r2SCAN run on F-43m phase of BAs with C-for-B substitution at 6.25% of the B positions (doping level 2.3×10²¹ cm⁻³), periodic array of neutral dopants, at the undoped r2SCAN lattice, no spin-orbit coupling (remark: not checked against measurements) finished: VBM shift upon doping, with host-core alignment = -0.131 eV, spectral weight retained by the valence band edge = 98 %, C character of the VBM = 3.0 %, change in CBM energy due to doping, with the host atom cores as reference = -0.214 eV, spectral weight P_Km(k) of the conduction band edge state = 87 %, atom-projected weight of C at the conduction band edge E_C = 9.4 %
ωB97M-V/SMD//B3LYP-D4 run on first saddle point along the reaction coordinate for Si–O cleavage by HF₂⁻ in water (SiO₂ modeled as a Si(OSiH₃)F₂-OSiH₃ cluster), 1 further explicit water, etchant at 1 mol/L, associative path; at this point: Si-F forms finished: Si–O(leaving group) Wiberg bond index = 0.75, IAO-derived charge of the silicon center = 2.03 e, IAO-derived partial atomic charge on the O being displaced = -1.02 e, Wiberg bond order of the Si–F bond being formed = 0.17
HSE06 run on monoclinic ZrO2 [P21/c], Ti on Zr's site next to a vacancy of O, charge 0, spin 1, on the O site with 3 Zr at a mean 2.09 Å, about C1 symmetry, nucleus: O with 4 Zr at 2.10 to 2.28 Å, 4.92 Å from the atom with the most spin (remark: the sign means little, as η is near 1) finished: nuclear quadrupole coupling constant of ¹⁷O = 0.65 MHz, asymmetry parameter η = 0.91
HISS run on an N dangling bond (backed by two Si and one Ga) with Se in place of the N near the interface of Si3N4 on the polar faces of GaN, 1.4 Å into the amorphous Si3N4 from interface 1, the Ga face, (0001), of GaN against Si3N4 (remark: one site in one model; shallow levels aren't counted) finished: stable charge from the valence band maximum to the conduction band minimum of GaN = 0.00 e
LAK on r2SCAN geometries run on amorphous In-Zn-O with In:Zn = 2:1, O atom (bonded to 2 In and 1 Zn; 1.77 Å from the defect) at interstitial H (charge -1; as a hydroxyl; nearest metals In at 2.6 Å, In at 2.8 Å, In at 2.8 Å, In at 2.8 Å and In at 3.2 Å) (remark: such values missed their lab check; a learned potential made the glass; it may ionize in a larger cell; metals trap two of the electrons, and in HSE06 such forms are almost never as stable as charge +1; includes a lasting rearrangement of the glass) finished: ¹⁷O quadrupolar coupling constant C_Q = -3.45 MHz
r2SCAN+rVV10 run on freestanding (211)-oriented antipolar Pbca Hf₀.₅Zr₀.₅O₂ thin film with a thickness of 5 cation layers, indexed on a 10.0 × 5.2 × 5.1 Å cell, Hf and Zr in alternate planes, at +3% biaxial strain, bare (remark: not checked against measurements) finished: in-plane normal stress of the equally strained bulk along the 7.50 Å lattice vector (positive in tension) = 10.53 GPa, in-plane stress perpendicular to the 7.50 Å cell edge in the bulk crystal at the same strain (tensile positive) = 11.02 GPa, abs(σ_xy) of the bulk at equal strain (x ∥ 7.50 Å cell edge, xy = film plane) = 0.93 GPa
r2SCAN run on W-substituted cubic SrTiO₃ (Pm-3m) ([W] = 1.0×10²¹ cm⁻³, 6.25% of Ti sites), periodic array of neutral dopants, at the undoped r2SCAN lattice (remark: the same calculation in HSE06 missed its lab check) finished: SOC-induced change in the optical effective mass (undoped host, rigid-band approximation, same electron concentration) = 0.0 %
DD-r2SCAN run on monoclinic Ga₂O₃, Ti_Ga–V_O center, on the Ga site with 6 O neighbours at a mean 2.00 Å and the O site with 3 Ga neighbours at a mean 1.87 Å, net spin 1 μB at charge +2 and 0 μB at charge +1, in a metastable form at charge +2 (remark: one charge is never the lowest (negative U); the pair isn't bound at some charges; such barriers missed their lab check, and real ones can be far lower) finished: E_b,n (classical, CC diagram, q = +2 before capture) = 0.51 eV, Marcus barrier for electron capture in charge state +2 = 0.48 eV
ωB97X-D3(BJ) run on gas-phase abstraction Pt(CH3)2(cod) + NH2 → Pt(CH2)(CH3)(cod) + NH3, cod: 1,5-cyclooctadiene finished: Hirshfeld atomic charge of platinum in product 1 = 0.35 e, length of the newly formed N–H bond in the second product = 1.01 Å, Mayer bond order (MBO) of the newly formed N–H bond in the second product = 1.00, Hirshfeld charge on N in the second product = -0.33 e
rev-vdW-DF2 run on alpha-cristobalite SiO₂ (101) surface carrying 4.9 × 10¹⁴ single silanols/cm², band of the antisymmetric C-H stretch of CH3 bonded to Si (6 modes per cell) at the reacting site before the step O-SiMe3* + ZrCp(NMe2)3 → O-Zr(C5H5)(NMe2)2* + SiMe3(NMe2) (earlier: SiMe3(NMe2) binds at O-H and loses NMe2 as HNMe2), 1.6 nm² cell finished: mean length of the bonds involved in the stretch = 1.103 Å
r2SCAN+rVV10 run on Sn-substituted Pbca Hf₀.₅Zr₀.₅O₂ (antipolar orthorhombic), Sn/(all cations) = 6.25%, clamped to the polar phase's (111) plane at 0% biaxial strain, in its own lowest orientation, one quasi-random Hf15Zr15Sn2O64 cell finished: volume per cation site = 33.34 Å3, σ_∥ (mean in-plane stress, tensile positive) = 1.3 GPa
r2SCAN run on interstitial hydrogen in amorphous gallium tin zinc oxide (Ga:Sn:Zn = 1:2:4), mean over sites (remark: a learned potential made the glass; not checked against measurements; the RPA puts such levels lower in energy) finished: (+/-) CTL below the CBM = -0.58 eV, E_CBM − ε(+1/-1), with any energy-lowering hop made in each charge state = -0.58 eV, (+1/-1) transition level below the conduction band minimum (only hydride configurations counted for charge -1) = -1.06 eV